IrSi (Pnma), antisite disorder, long-range order parameter 0.90, where 1 is ordered and 0 random by r2SCAN on PBEsol geometries (remark: a cell changed shape, which a film might not allow) -> DOS at E_F 0.28 states/(eV atom), excess energy per atom over the defect-free crystal 0.107 eV atom⁻¹
α-cristobalite SiO2(101) with 4.9 single silanols per nm², band of the rock of CH3 bonded to N (the 3rd highest in wavenumber of 5 such; 2 modes per cell) at the reacting site after the step O-H* + SiMe2(NMe2)2 → O-SiMe(NMe2)2* + CH4, 1.6 nm² cell by r2SCAN+rVV10 (remark: not checked against measurements; the product may have lower forms) -> I_IR per cell (E ⊥ surface) 11 km/mol
fluorine-doped silicate glass (SiOF) with 7 at% F (Si36F8O68 supercell), one N2 molecule, at one cell's lowest site, centred 3.04 Å from the nearest atom of the undisturbed glass, closest contact N to F 3.05 Å by rev-vdW-DF2 on r2SCAN+rVV10 geometries (remark: not checked against measurements; the glass is a bond-switching model) -> gas insertion energy E_ins (w.r.t. the free gas, negative for binding) -0.24 eV
B(OH)2-OSi(OH)3 + H3O⁺ acid hydrolysis reaction in water (B-O cleavage, borosilicate glass cluster model), 3 further explicit waters, etchant at 1 mol/L, associative path by LC-ωPBE-D3(BJ)/SMD//B3LYP-D4 (remark: this method missed its lab check; probably too high, as the hydronium must stay beside the bond) -> Gibbs free energy barrier at 25 °C (largest rise from the reactants or any preceding minimum) 78.1 kJ mol⁻¹, log10 of the Eyring rate constant per bond (s⁻¹) at 25 °C and 1 M etchant -0.9
m-HfO2(001) on a-SiO2, Hf atom (bonded to 6 O at 2.07 to 2.33 Å; 2.0 Å from the defect's centre; 1.4 Å into the monoclinic HfO2 from the interface) at an O vacancy (charge 0; 1.5 Å into the monoclinic HfO2 from the interface) in a stack by HSE06 ΔSCF (remark: atoms' shifts narrowly missed their lab check; one small model of the interface; the frozen core made Hf's shifts 21% too large in test molecules) -> Hf 4f BE shift vs. the same atom without the defect -0.55 eV
zinc-blende ZnTe, substitutional F impurity at the Te site, in the growth that favours it most, with chemical potentials relative to the elements of -3.94 eV for F and -1.07 eV for Te by r2SCAN+rVV10 with HSE06 band edges (remark: not checked against measurements) -> formation energy (charge +1, Fermi level at VBM) 0.80 eV, formation energy (charge -1, Fermi level at VBM) 3.34 eV, midgap formation energy 1.96 eV
Mo((CH3)3CN)2(N(CH3)2)2 adsorbed on Mo(110) precovered with 9.1 NH per nm², 1.75 nm² cell by RPBE//rev-vdW-DF2 (remark: the same calculation in rev-vdW-DF2 missed its lab check on clean surfaces; it may split as it lands) -> energy of adsorption (negative = exothermic) 0.62 eV
Nb(110)/Cu(111) bcc/fcc interface, listed from the bottom up, matched at 10:14 surface cells, strained by up to 1.6%, each crystal's close-packed rows turned from the last one's by 9° by r²SCAN (remark: an idealized interface) -> Bader charge transfer per unit area, bottom Nb (positive when this Nb donates electrons) 3.8 e/nm², top Cu net Bader charge per unit interface area -3.8 e/nm²
hydroxylated (-111) surface of monoclinic HfO2 with 2.3 terminal and 2.3 bridging OH groups per nm², C atom (bonded to H and 2 C; one of 3 alike) of intact adsorbed MgCp2, coverage 0.76 per nm² by PBEsol ΔSCF on r2SCAN+rVV10 geometries (remark: not checked against measurements; partly dissociated, with a bond stretched by over 18%) -> C 1s binding energy shift relative to C bonded to H, 2 C and Mg in gas-phase MgCp2 -1.75 eV
wurtzite-type AlN doped with zinc on 2.08% of the cation sites and oxygen on 2.08% of the anion sites, stress-free, one quasi-random Al47ZnN47O cell, uniform polarization reversal through the layered hexagonal structure by r2SCAN+rVV10 -> V_TS per cation 19.64 Å³, (c/a)_TS 1.302, theoretical bandgap (at the transition state) 3.82 eV
amorphous In-Ga-Zn oxide (In:Ga:Zn = 1:3:2), Ga atom (bonded to 4 O; 2.43 Å from the defect) at interstitial H (charge -1; as a hydroxyl; nearest metals Ga at 2.4 Å, Zn at 2.5 Å, Zn at 2.5 Å, Zn at 2.7 Å and Ga at 2.7 Å) by r²SCAN (remark: such values missed their lab check; a learned potential made the glass; metals trap two of the electrons, and in HSE06 such forms are almost never as stable as charge +1; includes a lasting rearrangement of the glass) -> quadrupole interaction constant C_Q of the ⁷¹Ga nucleus 20.3 MHz, asymmetry parameter η of the electric field gradient tensor 0.38
SiCl4 adsorbed on Si-terminated TiSi(210) (axes b < c < a) by r2SCAN+rVV10//rev-vdW-DF2 (remark: the same calculation in rev-vdW-DF2 missed its lab check) -> energy of adsorption (negative = exothermic) -0.58 eV, formation energy referenced to gas-phase HCl, SiH4 and H2 -3.90 eV
boron monophosphide (F-43m), 1/2[110](001) slip, between atomic planes 1.13 Å apart by PBEsol on r2SCAN geometries (remark: not checked against measurements) -> γ_us (normal relaxation only) 5787 mJ/m²
the gas-phase reaction B(nPr)3 → B(nPr)2 + nPr by PBE0-D3(BJ) -> length of the B-C bond to the dissociating ligand before dissociation 1.575 angstrom, Σ(Wiberg-Mayer bond orders) to the leaving ligand 1.01, relaxed force constant of the breaking bond 352 N/m, total Bader charge of the departing ligand in the reactant complex -0.66 e, ΔE_elec for dissociation into unrelaxed fragments 470 kJ mol⁻¹
gaseous YMeCl, name: chloro(methyl)yttrium by ωB97M-V//ωB97X-D3(BJ) (remark: not checked against measurements) -> adiabatic ionisation potential (AIP) 6.11 eV
zinc-blende gallium monoarsenide, interstitial Cu atom, charge +1, no free-carrier scattering by HSE06 (partly with r2SCAN force constants) + T-matrix and Boltzmann transport (remark: the same calculation in r2SCAN missed its lab check on dopants that give free carriers; the defect's scattering is probably a little low; rough, as it relaxed to another structure than r2SCAN's; that move may be an artifact of one k-point) -> lattice thermal conductivity κ_L (300 K, 1e17 defects/cm³) 46.0 W m⁻¹ K⁻¹, phonon thermal conductivity at 300 K and a defect density of 1 × 10¹⁸ cm⁻³ 44.7 W m⁻¹ K⁻¹, κ_ph (T = 300 K, n_def = 1 × 10¹⁹ cm⁻³) 38.4 W m⁻¹ K⁻¹, κ_latt(300 K) at a defect concentration of 1×10²⁰ cm⁻³ 23.5 W m⁻¹ K⁻¹, lattice thermal conductivity (LTC) with 1 × 10^21 defects/cm^3 at T = 300 K 10.0 W m⁻¹ K⁻¹
CH3OH on Pt(111) by detailed balance with unit sticking on optB88-vdW//rev-vdW-DF2 (remark: the same calculation in rev-vdW-DF2 missed its lab check on binding energies) -> log10 of the desorption rate constant in s⁻¹ at 200 °C 10.1, log10 of the desorption rate constant in s⁻¹ at 300 °C 11.1, log10 of the desorption rate constant in s⁻¹ at 400 °C 11.7
alpha-Al2O3 (R-3c), Sn on Al's site, in its lowest form at each charge by HSE06 (remark: not checked against measurements) -> relaxation volume of the defect with charge +1, electron chemical potential at the VBM 9.0 Å³, charge-state +1 relaxation volume, Fermi level pinned to the conduction band edge 17.2 Å³, rate of change of the formation energy with equibiaxial tensile strain in (001), charge +1, Fermi level at the top of the valence band -159 meV/%, formation energy strain slope, uniaxial tension ∥ [100], q = +1, E_F − E_VBM = 0 -56 meV/%
InGaZnO4 (amorphous), O atom (bonded to 2 In and 1 Zn; 3.31 Å from the defect) at an O vacancy (charge 0; the missing O was bonded to 2 Ga and 2 Zn; nearest metals Ga at 1.4 Å, Zn at 1.6 Å, Zn at 2.3 Å, Ga at 2.4 Å and Zn at 3.5 Å) by r²SCAN (remark: not checked against measurements; a learned potential made the glass; with the core hole its sign may differ) -> ΔE_B(O 1s, initial state) with respect to the pristine-film O average -0.55 eV, defect-induced initial-state shift in the O 1s binding energy of the same atom 0.23 eV
isolated Ir atom on a suspended pristine 1T-PtS2 monolayer, at the transition state for passing through by r2SCAN+rVV10 -> d_⊥ from the sheet mid-plane 0.86 angstrom, Q_B(Ir) 0.44 e, Hirshfeld magnetic moment of Ir 0.09 μB, N↑ − N↓ 1 μB, minimum Ir–S separation 2.22 angstrom, minimum Ir–Pt separation 2.49 angstrom
porous organosilicate glass (SiCOH) with two methyl groups to three Si (modelled as Si27C18O45H54), reaction Si-O + H2O → Si-OH + H-O of one molecule with one Si-O bond, at one 1.63 Å bond picked as typical, with the attacked Si bonded to 3 O and 1 C, and the leaving O to 2 Si at an angle of 134° to the bond by r2SCAN on r2SCAN+rVV10 geometries (remark: the same calculation in r2SCAN+rVV10 missed its lab check on reaction energies; the glass is a bond-switching model) -> reaction energy relative to the gas-phase molecule and the pristine glass (negative = exothermic) -0.05 eV
clean Si(001)-(2×1) capped with a single atomic layer of Sb, neutral P atom on Si's site, 2.36 nm² cell by r2SCAN+rVV10 (remark: includes a rearrangement of the surface) -> mean length of the P atom's bonds to the host (in the third atomic layer (under a dimer row)) 2.31 Å
H-terminated Si(001)-(2×1) apart from the reaction site, with one C atom in the nearest equivalent top-layer site not bonded to the reaction site, reaction Ge2H6(g) → GeH3* + GeH3* (dissociative adsorption) at the two atoms of one dimer (bare Si and bare Si), 2.36 nm² cell by transition-state theory on HSE06-D3(BJ)//r2SCAN+rVV10 (remark: r2SCAN+rVV10 missed its lab check on barriers; a lower path may exist) -> log10 k_ads→TS (k in s⁻¹) at 800 °C 10.3, log10 k_ads→TS (k in s⁻¹) at 1000 °C 10.7
gaseous SnOI, name: iodooxotin by ωB97M-V//ωB97X-D3(BJ) -> contribution of iodine 5p atomic orbitals to the molecular orbital that loses an electron on vertical ionization 65 %, contribution of tin 5s atomic orbitals to the molecular orbital that loses an electron on vertical ionization 12 %, contribution of oxygen 2p atomic orbitals to the molecular orbital that loses an electron on vertical ionization 10 %, contribution of tin 5p atomic orbitals to the molecular orbital that loses an electron on vertical ionization 10 %, rms radius of the orbital vacated by ionization without geometry relaxation 2.1 angstrom
clean AlAs(110), band of the antisymmetric deformation of CH3 bonded to C (6 modes per cell) at the reacting site after the step AsH2C(CH3)3(g) → AsHC(CH3)3* + H* (at two bonded surface atoms (bare Al and bare As)), 1.4 nm² cell by r2SCAN+rVV10 (remark: the product may have lower forms) -> harmonic wavenumber of the lowest mode in the band 1454 1/cm, ν̃_harm of the band's highest-wavenumber component 1496 1/cm
bare Cu(111), ordered monolayer of the thiol C8H18S (R-SH → RS* + ½ H2, R = octyl), 3.64 molecules per nm², 1 per cell by rev-vdW-DF2 (remark: not checked against measurements) -> work function Φ of the uncoated substrate 5.07 eV
electron ionization of gaseous CuCl with loss of a neutral chlorine atom to leave Cu⁺ + 2e⁻ by B2GP-PLYP-D3(BJ)//ωB97X-D3(BJ) (remark: not checked against measurements) -> 0 K thermochemical threshold energy 11.47 eV
SiBrCl3* dissociation into SiBrCl2* and Cl* on the Si-terminated C49-TiSi2(021) surface (a < c < b) by optB88-vdW//rev-vdW-DF2 (remark: not checked against measurements) -> ΔE_r (each adsorbed species calculated separately) -1.17 eV
gaseous Hf(NH2)(NMe2)2, name: amidobis(dimethylamido)hafnium by ωB97X-D3(BJ) -> smallest hafnium–nitrogen internuclear separation (central atom to ligand) 2.034 angstrom, center-to-ligand d_max(Hf–N) 2.053 angstrom, smallest N–Hf–N bond angle 119 degrees, largest N–Hf–N bond angle 122 degrees
single Cl adatom on a freestanding 1T-PtSe2 monolayer by HSE06 (remark: such values missed their lab check) -> (+/0) thermodynamic transition level above the valence band edge 0.63 eV, (+/0) thermodynamic transition level below the conduction band edge 1.35 eV, absolute (+1/0) transition level (vacuum level = 0) -5.50 eV, (0/-) thermodynamic transition level above the valence band edge 1.16 eV, (0/-) thermodynamic transition level below the conduction band edge 0.82 eV, absolute (0/-1) transition level (vacuum level = 0) -4.97 eV
amorphous WO3 slab with a surface OH density of 4.1 per nm², modeling the native oxide on tungsten, reaction O-H* + Hf(OiPr)4 → O-Hf(OiPr)3* + iPrOH (Hf(OiPr)4 = tetraisopropoxohafnium), 1.46 nm² cell by optB88-vdW//r2SCAN+rVV10 (remark: not checked against measurements; one patch of a glass that a learned potential made; other bonds change too) -> ΔE, separated reactants → adsorbed products -2.98 eV, E(separated products) − E(separated reactants) -1.67 eV, energy of desorption of the volatile product 1.31 eV
LiIrGa2 (Fm-3m), r2SCAN structure by r2SCAN + spin-orbit coupling + Boltzmann transport with a constant mean free path (remark: not checked against measurements) -> three-axis average of the transverse orbital MR at a field-mean free path product of 100 T nm 0.24 %, three-axis average of the transverse orbital MR at a field-mean free path product of 1000 T nm 13 %, orbital Δρ/ρ (B ∥ I, three-axis average, Bℓ = 100 T nm) 0.19 %, orbital Δρ/ρ (B ∥ I, three-axis average, Bℓ = 1000 T nm) 9.8 %